{"compound": "CaSc2O4", "space_group": "Pnma", "system": "electrons", "method": "HSE06 with spin–orbit coupling", "maximum S²σ/τ at 300 K [×10¹⁰ W/(m K² s)]": 4.8, "maximum S²σ/τ at 600 K [×10¹⁰ W/(m K² s)]": 13, "maximum S²σ/τ at 900 K [×10¹⁰ W/(m K² s)]": 21}
{"compound": "h-boron nitride", "space_group": "P63/mmc", "system": "conduction electrons", "method": "HSE06 with spin–orbit coupling", "maximum power factor divided by relaxation time at 900 K with a Seebeck coefficient magnitude of at least 100 μV/K [×10¹⁰ W/(m K² s)]": 39}
{"compound": "Sr2BaO3", "space_group": "Immm", "system": "positive charge carriers (holes)", "method": "r2SCAN with spin–orbit coupling", "maximum S²σ/τ at 300 K [×10¹⁰ W/(m K² s)]": 52, "maximum S²σ/τ at 600 K [×10¹⁰ W/(m K² s)]": 74, "maximum S²σ/τ at 900 K [×10¹⁰ W/(m K² s)]": 84}
{"compound": "Cs3BP2", "space_group": "C2/c", "system": "holes", "method": "r2SCAN with spin–orbit coupling", "maximum S²σ/τ at 300 K [×10¹⁰ W/(m K² s)]": 12, "maximum S²σ/τ at 600 K [×10¹⁰ W/(m K² s)]": 14, "maximum S²σ/τ at 900 K [×10¹⁰ W/(m K² s)]": 15}
{"compound": "B2 ScIr", "space_group": "Pm-3m", "system": "electrons", "method": "r2SCAN with spin–orbit coupling", "remark": "The undoped crystal's own electrons and holes change the coefficient by 10 μV/K or more up to 10²¹ per cm³ at 300 K, up to 10²¹ at 600 K and up to 10²¹ at 900 K, and the second set's often at heavier doping and lower temperature too. Those values, of which some even have their sign reversed, hang on the overlap, and on giving electrons and holes the same relaxation time. HSE06 gives these bands no gap", "maximum S²σ/τ at 300 K [×10¹⁰ W/(m K² s)]": 2.1, "maximum S²σ/τ at 600 K [×10¹⁰ W/(m K² s)]": 36, "maximum S²σ/τ at 900 K [×10¹⁰ W/(m K² s)]": 65}
{"compound": "ZrGeSe3S", "space_group": "Cmc21", "system": "positive charge carriers (holes)", "method": "HSE06 with spin–orbit coupling", "maximum S²σ/τ at 300 K [×10¹⁰ W/(m K² s)]": 3.4, "maximum S²σ/τ at 600 K [×10¹⁰ W/(m K² s)]": 8.9, "maximum S²σ/τ at 900 K [×10¹⁰ W/(m K² s)]": 15}
{"compound": "TlClO3", "space_group": "R3m", "system": "electrons", "method": "HSE06 with spin–orbit coupling", "maximum S²σ/τ at 300 K [×10¹⁰ W/(m K² s)]": 18, "maximum S²σ/τ at 600 K [×10¹⁰ W/(m K² s)]": 52, "maximum S²σ/τ at 900 K [×10¹⁰ W/(m K² s)]": 77}
{"compound": "SnSrSe2", "space_group": "Cm", "system": "conduction electrons", "method": "HSE06 with spin–orbit coupling", "maximum S²σ/τ at 300 K [×10¹⁰ W/(m K² s)]": 4.5, "maximum S²σ/τ at 600 K [×10¹⁰ W/(m K² s)]": 18, "maximum S²σ/τ at 900 K [×10¹⁰ W/(m K² s)]": 42}